First-principles data

Crystal & Symmetry & Case & Functional & Remark & Electron affinity [eV] \\
\hline
orthorhombic Bi$_{2}$SnBa$_{2}$(100) surface & #36 & 4.7 Å slab & r2SCAN meta-GGA & - & 2.60 \\
trigonal Os$_{2}$SrO$_{6}$(11$\bar{2}$0) surface & #162 & 10.6 Å slab & GGA-PBEsol & doubtful: the cells may differ in a second way, such as a distortion that only some of them made, so their differences needn't come from the stated change & 4.64 \\
In2Ga3AsSb4 & R3m & (11-20) surface, 8.8 Å film & HSEsol & - & 3.76 \\
copper molybdate-III(001) surface & - & 5.8 Å slab & HSE06 hybrid DFT & not the ground state & 5.74 \\
trigonal Ga$_{6}$P$_{5}$As(10$\bar{1}$0) surface & #157 & 17.4 Å slab & GGA-PBEsol & - & 3.96 \\
Hf3PtS8 & - & neutral S vacancy (site 1 of 4) in a sheet, 36-atom cell & HISS & - & 5.64 \\
tetragonal ordered HgSe$_{0.2}$Te$_{0.8}$(100) surface & #82 & 20.3 Å slab & DFT-LDA & - & 4.77 \\
orthorhombic NbVO$_{4}$(010) surface & #60 & 5.7 Å slab & HSE06 hybrid DFT & - & 4.15 \\
InGaS2 & P21/m & (100) surface, 12.7 Å film & GGA-PBEsol & - & 4.23 \\
trigonal Sn$_{2}$CaTe$_{3}$(11$\bar{2}$0) surface & #164 & 6.7 Å slab & r2SCAN meta-GGA & - & 4.02 \\
Ca2NCl & P63/mmc & (11-20) surface, 5.4 Å film & r2SCAN+D3(BJ) & doubtful: the result may owe much to the strain of another method's geometry & 1.90 \\
MnSe & P63mc & (10-10) surface, 14.3 Å film & SCAN+rVV10 & not the ground state & 3.98 \\
VGeO4 & I41md & (110) surface, 6.6 Å film & mBEEF & - & 5.78 \\
K5HBr4 & I4/mmm & (100) surface, 9.2 Å film & GGA-PBEsol & - & 1.56 \\
rhombohedral ZnCd$_{4}$SSe$_{4}$(11$\bar{2}$0) surface & #160 & 4.2 Å slab & HSE06 hybrid DFT & - & 3.48 \\
Sr2AlGeAs & P21/m & (010) surface, 12.8 Å film & HISS & - & 2.73 \\
ordered InSe$_{0.75}$S$_{0.25}$ & - & neutral In vacancy (site 8 of 8) in a sheet, 32 atoms/cell & r2SCAN+rVV10 & doubtful & 5.94 \\
tetragonal LiNaTe(100) surface & #129 & 9.0 Å slab & r2SCAN meta-GGA & - & 2.12 \\
MgHg2Se3 & Imm2 & (100) surface, 4.3 Å film & GGA-PBEsol & - & 4.00 \\
MgCd4S2Te3 & R3m & (11-20) surface, 8.8 Å film & BEEF-vdW & - & 4.25 \\
tetragonal ordered GaAs$_{0.6}$Sb$_{0.4}$(100) surface & #119 & 4.1 Å slab & HISS & - & 3.65 \\
CaO2 & Pna21 & (010) surface, 3.6 Å film & r2SCAN meta-GGA & - & 2.14 \\
tetragonal Li$_{2}$O (lithium oxide) & #136 & (001)-oriented surface, 13.8 Å slab & HISS & - & 1.23 \\
triclinic ordered SnS$_{1.5}$Se$_{0.5}$ & #2 & 2D form, 1L nanosheet & r2SCAN+rVV10 & - & 5.20 \\